MS-PBEl run on ZrIr2Si, film, in (001) orientation,, ~10 Å thick, indexed on the ordered crystal's axes finished: mean density of states in a window of roughly ±0.2 eV centred on EF = 0.610 states/eV per atom
HSE06 hybrid DFT run on Fe5Co2Pt2Ni(1 1 0) slab (P4mm), film thickness 7.6 Å finished: mean density of states in a window of roughly ±0.2 eV centred on EF = 0.251 states/eV per atom, maximum local spin moment = 3.558 Bohr magnetons